Calculated properties

PBE0-D3(BJ)//ωB97X-D3(BJ) gives the gas-phase abstraction Ir(EtCp)(cod) + CH3 → Ir(cyclo[C(CH2CH2)CHCHCHCH])(cod) + CH4 (cod: 1,5-cyclooctadiene) (remark: the same calculation in ωB97M-V missed its lab check on transition metals' reaction enthalpies) an enthalpy change of the reaction at 298 K of -17.4 kJ mol⁻¹.
RPA@PBEsol//r²SCAN+rVV10 gives atomic N/Pt(111), clean surface (coverage 0.94 per nm²) a binding energy to the surface (negative if bound) of -4.24 eV.
HISS gives missing O atom with H added, near the boundary of amorphous Al₂O₃ on amorphous InGa₃Zn₂O₈ (4.9 Å into the amorphous InGa3Zn2O8 from interface 1) (remark: one site in one model; a lower structure may be missing; the passivant doesn't stay bonded at the defect; includes a wider rearrangement of the stack; its depth differs with its charge; not checked against measurements) an energy required to remove the H atom to a free atom, with the Fermi level at the VBM of amorphous InGa₃Zn₂O₈ of 6.14 eV and a dissociation energy for release of a free H atom, EF at midgap of a-InGa₃Zn₂O₈ of 4.24 eV.
HSE06 on r²SCAN geometries predicts that an In atom (neighbours O at 2.08, 2.09, 2.16, 2.18 and 2.25 Å; nearest metal Ga at 3.18 Å; 4.52 Å from the defect) at an O vacancy (charge +1; the missing O was bonded to 1 In, 2 Ga and 1 Zn; nearest metals Ga at 1.8 Å, In at 1.9 Å, Ga at 2.5 Å, Zn at 2.6 Å and Ga at 3.8 Å) in amorphous In-Ga-Zn oxide (In:Ga:Zn = 1:2:1) (remark: a learned potential made the glass; this form is never the stable one in HSE06) has a local s spin magnetization inside the PAW sphere of 0.003 electrons, a p component of the local spin magnetization in the PAW sphere of 0.001 electrons and a nd↑ − nd↓ in the atom's PAW sphere of 0.000 electrons.
r²SCAN+rVV10//rev-vdW-DF2 predicts that the reaction SiBrCl3* → SiBrCl2* + Cl* on Si-terminated NbSi2(10-12) (remark: not checked against measurements) has an energy of reaction with all species adsorbed separately of -1.24 eV.
rev-vdW-DF2 predicts that Cu substituting for one Al atom at a depth of 4.3 Å in Al/Rh-terminated RhAl(110) (remark: this method missed its lab check on pure metals) has an E_sub (Cu replacing Al, solid Cu and Al as references) of 1.84 eV.
HSE06 on r²SCAN geometries predicts that an O atom (neighbours Zn at 1.97 Å (which has 4 O), In at 2.02 Å (5 O), In at 2.11 Å (5 O); H at 1.98 Å; 1.98 Å from the defect) with the most spin in its sphere at interstitial H (charge 0; as H on metal; nearest metals In at 2.1 Å, In at 2.7 Å, In at 2.8 Å, Zn at 3.0 Å and In at 3.4 Å) in underdense amorphous InGaZnO₄ of density 5.53 g/cm³ (remark: a learned potential made the glass; this form is never the stable one in HSE06) has a local s spin magnetization inside the PAW sphere of 0.009 electrons and a p component of the local spin magnetization in the PAW sphere of 0.272 electrons.
r²SCAN-D4//ωB97X-D3(BJ) predicts that the gas-phase ion-pair formation e⁻ + SnCl4(NH3) → SnCl4⁻ + NH3⁺ + e⁻ (remark: not checked against measurements) has a minimum energy thermochemically required for the reaction at 0 K of 8.00 eV.
ωB97M-V//ωB97X-D3(BJ) predicts that the gas-phase dissociation MoSCl⁺ → MoCl + S⁺ (remark: not checked against measurements) has an E_diss at 0 K of 6.37 eV.
ωB97M-V without VV10//ωB97X-D3(BJ) gives gaseous MoMe(CO)3 (name: tricarbonyl(methyl)molybdenum) a dipole moment of 1.94 D.
r²SCAN+rVV10 gives an unsupported (101) thin film of polar orthorhombic HfO₂ (space group Pmn21) with a thickness of 4 metal-atom layers (indexed on a 3.4 × 5.1 × 3.8 Å cell, bare, faces named by its polarization as cut) (remark: this method missed its lab check; the film left that phase as it relaxed, and what it became depends on the search) a relative change in interlayer spacing from the bulk value for cation layers 1 and 2 (layer 1 at the positive face of the polarisation) of 4.6 %, a relative change in interlayer spacing from the bulk value for cation layers 2 and 3 (layer 1 at the positive face of the polarisation) of 4.7 % and a relative change in interlayer spacing from the bulk value for cation layers 3 and 4 (layer 1 at the positive face of the polarisation) of 4.6 %.
r²SCAN+rVV10 gives a 6-monolayer-thick MoS₂ film stacked AbA/BcB/AbA/BcB/AbA/BcB from bottom to top (sites lettered from the bottom, anions in capitals) (remark: not checked against measurements) a site-averaged electrostatic potential difference φ_2 − φ_1 (layers indexed bottom to top) of -45.3 mV, a transferred electron density Δn from layer 1 (lower) to layer 2 (upper) of 1.68 ×10¹² cm⁻², a site-averaged electrostatic potential difference φ_3 − φ_2 (layers indexed bottom to top) of 54.4 mV, a transferred electron density Δn from layer 2 (lower) to layer 3 (upper) of -1.80 ×10¹² cm⁻², a site-averaged electrostatic potential difference φ_4 − φ_3 (layers indexed bottom to top) of -54.3 mV and a transferred electron density Δn from layer 3 (lower) to layer 4 (upper) of 1.81 ×10¹² cm⁻².
r²SCAN+rVV10 gives a freestanding ZrO₂ membrane with (011) faces and 8 cation layers, derived from the polar oIII polymorph (Pca2_1) (polar axis c, with 2 × (O replaced by 2 F) on each face per 38 Å² cell) (remark: not checked against measurements; includes the effect of the field from its faces' net charge; it may have no barrier to the lower form; only metastable) an excess normal force per unit width per face along the 5.27 Å cell edge (positive in tension) of -1.23 N/m, a half the slab's total excess 2D stress perpendicular to the 5.27 Å lattice vector (tensile positive) of -1.79 N/m and a per-face excess shear stress magnitude along the 5.27 Å cell vector of 0.06 N/m.
transition-state theory on HSE06-D3(BJ)//r²SCAN+rVV10 predicts that the reaction O-H* + SiMe3(OMe) → O-SiMe3* + MeOH (SiMe3(OMe) = methoxytrimethylsilane) on methylated a-SiO₂ slab modeling SiOCH, bearing 2.8 Si-CH₃ groups and 1.4 OH groups per nm² (1.45 nm² cell, gas at 10 Pa) (remark: r2SCAN+rVV10 missed its lab check on sticking probabilities; one patch of a glass that a learned potential made; the slab may have a lower form) has a log10 of the net rate per site in s⁻¹ at 150 °C, for this reaction in the absence of competing ones of -9.1, a log10 of the net rate per site in s⁻¹ at 250 °C, for this reaction in the absence of competing ones of -7.8, a log10 of the net rate per site in s⁻¹ at 350 °C, for this reaction in the absence of competing ones of -6.9 and a log10 of the net rate per site in s⁻¹ at 450 °C, for this reaction in the absence of competing ones of -6.3.
r²SCAN+rVV10 predicts that the reaction N-SiCl3* + H → N-SiCl2* + HCl (ligand's removal by a hydrogen atom; following N-H* + SiCl4 → N-SiCl3* + HCl; the grafted Si is bonded to one NH of the surface) on β-Si3N4(0001) with 6.0 NH2 and 6.0 NH per nm² (1.50 nm² cell) (remark: not checked against measurements) has a binding energy before reaction (negative if bound) of -0.11 eV, an E_rxn (separated products vs. separated reactants) of 0.22 eV, a reaction energy to the adsorbed product state, referenced to the separated reactants, before desorption of 0.07 eV and an energy cost of desorbing the gaseous product from the surface of 0.15 eV.
HSE06-D3//r²SCAN+rVV10 predicts that EtOH adsorbed on Si(111), with one CH3 on each top Si atom (coverage 0.87 per nm², intact) (remark: not checked against measurements) has a binding energy to the surface (negative if bound) of -0.22 eV.
DFT-PBEsol predicts that 2-atom Co cluster on the unpassivated (001) surface of β-Mo₂N-type tetragonal W₂N (lowest form found, including any reaction with the surface) (remark: the same calculation in r2SCAN+rVV10 missed its lab check; it reacts with the surface, and a lower structure may well be missing; the surface is metastable, as it has a lower form) has an Eb/n relative to isolated adatoms (positive = attractive) of -0.11 eV, an E_form per atom (vs. bulk metal) of -0.06 eV and an average binding energy per atom of the supported cluster, free-atom reference (positive = bound) of 5.88 eV.
DFT-PBEsol gives Pca21-phase ZrO₂ doped with 6.25% Ga and 6.25% Sc (cation-site basis) and containing 3.12% compensating O vacancies (O-site basis) (stress-free, one quasi-random Zr28Ga2Sc2O62 cell) (remark: the polar phase is strongly distorted; linear only in small fields) a one third of the trace of the static dielectric tensor at fixed strain of 32.7, a static dielectric constant along the long a axis at fixed strain of 22.2, an εb at fixed strain (static) of 30.1 and an ε33^S (static, polar axis c) of 45.9.
DD-RSH-CAM gives a Ru atom occupying a Li lattice site in trigonal lithium metaniobate (remark: this charge state isn't settled) a dNN(Ru–O) at q = +1 of 2.08 Å, a Ru dopant offset from the lattice site at q = +1 of 0.33 Å, a dNN(Ru–O) at q = -1 of 2.04 Å and a Ru dopant offset from the lattice site at q = -1 of 1.57 Å.
rev-vdW-DF2 gives SiH2Cl adsorbed on W(110) (remark: some starts fell apart, so it may be short-lived) a net charge of the adsorbed species by Bader analysis of -0.57 e, a Δφ on adsorption at 1.14 nm² per adsorbate of 0.13 eV and a highest unscaled harmonic adsorbate frequency ω_max of 1568 1/cm.
r²SCAN+rVV10 predicts that the band of the O-H stretch of OH bonded to two Al (the higher in wavenumber of 2 such; 2 modes per cell) at the reacting site before the step O-H* + MoOCl4 → O-MoOCl3* + HCl on (0001)-oriented α-Al₂O₃ with a hydroxylated surface (15.3 bridging OH sites/nm²) (1.4 nm² cell) (remark: such values missed their lab check in r2SCAN+rVV10) has an intensity-weighted harmonic frequency ΣI_iω_i/ΣI_i of 3865 1/cm, a 0→1 transition wavenumber (Morse oscillator estimate) of 3678 1/cm and a vibrational wavenumber in the harmonic approximation with hydrogen exchanged for deuterium of 2813 1/cm.
ωB97X-D3(BJ) gives gaseous SeI⁺ (triplet, cation of: selenium monoiodide) a zero-point vibrational energy (ZPVE) of 0.021 eV and a harmonic vibrational frequency of 347 1/cm.
RPBE//rev-vdW-DF2 predicts that the (112) facet of tetragonal MoSi₂, Si-terminated, with adsorbed (CH₃)₃CN (1.65 nm² cell) (remark: not checked against measurements; the surface itself rearranges; at best metastable in rev-vdW-DF2; a forced packing, past saturation) has an adsorbate formation energy, averaged over all adsorbates at 4.8/nm², with respect to CH₄(g), NH₃(g) and H₂(g) of 5.28 eV.
r²SCAN+rVV10 predicts that the reaction C5H9O2* + H2O → tBuCOOH + OH* at a full inhibitor layer of pivalic acid (bound by tBuCOOH → C5H9O2* + ½ H2; 3.4 per nm²) on clean (111) facet of Cu (1.48 nm² cell) (remark: this method missed its lab check on layers' densities and losses) has a reaction energy to the adsorbed products, relative to the separated reactants of -0.39 eV, a reaction energy including product desorption, relative to the separated reactants of 0.64 eV and a reaction energy for desorption of the gaseous product of 1.02 eV.